TiSi2 (Fddd), Sc on Si's site | optB86b-vdW on r2SCAN geometries (remark: not checked against measurements) | defect formation energy of dissolved Sc, chemical potentials fixed by bulk Sc and bulk Si 1.03 eV
gas-phase reaction Co(Me-amd)2 → Co(Me-amd) + Me-amd, Me-amd: N,N'-dimethylacetamidinato | a collision-limit estimate on ωB97M(2)//PBE0-D3(BJ) (remark: not checked against measurements; a ground state's spin is unsure) | log10 k_∞ (s⁻¹), upper bound, 200 °C -23.0 | log10 k_∞ (s⁻¹), upper bound, 300 °C -15.4 | log10 k_∞ (s⁻¹), upper bound, 400 °C -10.1
Cl loss from SiHCl3* to give SiHCl2* and Cl* on the Si-terminated (10-12) facet of NbSi2 already carrying 16.3 F adatoms per nm², lateral cell area: 1.53 nm² | harmonic transition-state theory on r2SCAN+rVV10//rev-vdW-DF2 (remark: the same calculation in rev-vdW-DF2 missed its lab check on clean surfaces' barriers; the layer has a lower arrangement that the search missed; the barrier may be too high, as the path starts above the reactants' lowest state; the surface itself rearranges; the layer rearranges into a higher form than its reference, and a lower one may exist; may include a further rebuilding of the surface) | base-10 logarithm of the reaction probability per incident gas molecule at 300 °C, if not blocked by the layer -41.0
an O vacancy near the interface of amorphous Al2O3 on ZnO(11-20), 2.4 Å into the ZnO from interface 2, at a site bonded to 4 Zn | TASK (remark: one site in one model; not converged with the cell's size; the same calculation in HSE06 missed its lab check) | (+2/0) charge transition level above the VBM of ZnO 0.90 eV
α-cristobalite SiO2(101) with 2.4 OSiMe3 and 2.4 OH per nm², C atom (in C5H5F3O2; bonded to O and 2 C, and to C of the surface) of reacted trifluoroacetylacetone (enol) (turned into C6H8F3O2 (with CH3 from the slab, on Si)), coverage 0.61 per nm² | r2SCAN+rVV10 (remark: one of several forms of this termination; other products may be lower) | d(C–O) 1.44 Å | minimum C–C bond length 1.50 Å | length of the longest carbon–carbon bond 1.54 Å | C–C(surface) bond distance 1.52 Å | vertical position with respect to the top non-H surface atom prior to adsorption -0.1 Å
Ta(110) with subsurface interstitial S, 1.6 sulfur atoms per nm², in the most stable of the sites lying 2.15 to 4.3 Å under the surface | BEEF-vdW on rescaled rev-vdW-DF2 geometries (remark: the same calculation in rev-vdW-DF2 missed its lab check on pure metals) | reaction energy for H2S(g) → S(absorbed) + H2(g) (negative if exothermic) 0.23 eV | energy with respect to surface-adsorbed S 3.57 eV
a-InZnO (In:Zn = 1:2), In atom (bonded to 5 O; 2.75 Å from the defect) at an O vacancy (charge +2; the missing O was bonded to 1 In and 3 Zn; nearest metals Zn at 2.5 Å, In at 2.8 Å, Zn at 2.9 Å, Zn at 3.0 Å and Zn at 3.1 Å) | HSE06 on r2SCAN geometries (remark: such values missed their lab check, which had only other elements; a learned potential made the glass; the sign means little, as η is near 1) | ¹¹⁵In NMR quadrupolar coupling parameter C_Q 201 MHz
gaseous GeMe3(OtBu), name: (tert-butoxy)trimethylgermane | G0W0@ωB97X-D3(BJ)//ωB97X-D3(BJ) | binding energy of the occupied level numbered 1 from the HOMO, degenerate sets counted once 9.5 eV | binding energy of the occupied level numbered 2 from the HOMO, degenerate sets counted once 10.0 eV | binding energy of the occupied level numbered 3 from the HOMO, degenerate sets counted once 10.9 eV | binding energy of the occupied level numbered 4 from the HOMO, degenerate sets counted once 12.4 eV | binding energy of the occupied level numbered 5 from the HOMO, degenerate sets counted once 12.7 eV | binding energy of the occupied level numbered 6 from the HOMO, degenerate sets counted once 13.0 eV
beta-gallium oxide (C2/m), Ge–Mg defect pair (Ge_Ga–Mg_Ga), most stable configuration of each charge state | DFT-HSE06 (remark: not checked against measurements) | lowest principal elastic dipole moment at charge 0 (positive sign: defect expands the lattice) 0.9 eV | middle principal value of the elastic dipole tensor P_ij at q = 0 (positive = expands the crystal) 1.7 eV | highest principal component of the elastic dipole tensor, P_max (charge state 0, positive for expansion of the host) 3.0 eV
O2* dissociation to 2 O* on CO/Rh(111) at a coverage of 9.9 CO/nm², lateral cell area: 1.01 nm² | rev-vdW-DF2 (remark: not checked against measurements) | reaction energy relative to isolated adsorbed species, without coadsorbate interactions -2.19 eV
single Mn adatom on bare W-terminated WC(0001) | transition-state theory on RPBE with r2SCAN+rVV10's prefactor (remark: the same calculation in r2SCAN+rVV10 missed its lab check on barriers; functionals disagree on its spin; only a scale, as the barrier is under 3 kT) | single-path hopping rate in the most favourable direction at 250 °C 1.1e+11 s⁻¹ | single-path hopping rate in the most favourable direction at 400 °C 1.9e+11 s⁻¹
hydroxylated (0001) surface of hexagonal La2O3 with 10.0 OH groups per nm², surface O atom (bonded to 5 La; 3.3 Å below the adsorbate-free surface's top heavy atom) beside reacted Cl2 (split into 2 × Cl (on La)), coverage 0.83 × 10¹⁴ cm⁻² | HSE06 ΔSCF on r2SCAN+rVV10 geometries (remark: its lab check passed, but had no case like this; one of several forms of this termination; the surface is metastable, as it has a lower form; other products may be lower; a little less sure, as it converged slowly) | O 1s core-level binding energy (CLBE, from the surface's pre-adsorption vacuum level, aligned to one measured peak) 531.67 eV
anatase TiO2:La,Sb (1 La and 1 Sb at Ti sites, 16-formula-unit cell), zero-stress geometry in Pm, lowest-energy atomic arrangement found, directions of the perfect anatase cell, taking a ≤ b | DFT (LDA) (remark: not checked against measurements; functionals give different space groups; includes local shifts around the defects) | average polar shift of Ti in the a direction 0.022 Å | polar displacement parallel to b averaged over titanium sites 0.000 Å | avg. Ti polar shift ∥ c 0.038 Å
gaseous Cr(CO)4(PF3), name: tetracarbonyl(trifluorophosphine)chromium | B2GP-PLYP-D3(BJ)//ωB97X-D3(BJ) (remark: not checked against measurements) | vertical ionisation energy (VIE) 9.14 eV
atomic H adsorbed on Al/Ni-terminated NiAl(110) precovered with 2.4 acac per nm², 1.64 nm² cell, acac: acetylacetonate | rev-vdW-DF2 (remark: this method missed its lab check on clean surfaces; the layer rearranges into a lower form than its reference; the clean surface's cell may differ in width) | E_ads − E_ads(clean surface), positive if weaker -0.09 eV
SiF3* on CsCl-structured RuSi(110), Ru/Si-terminated, precovered with 3.1 Cl nm⁻², lateral cell area: 0.97 nm² | optB88-vdW//rev-vdW-DF2 (remark: the same calculation in rev-vdW-DF2 missed its lab check on clean surfaces) | formation energy taking HF(g), SiH4(g) and H2(g) as reference states -5.08 eV | E_ads − E_ads(clean surface), positive if weaker -0.07 eV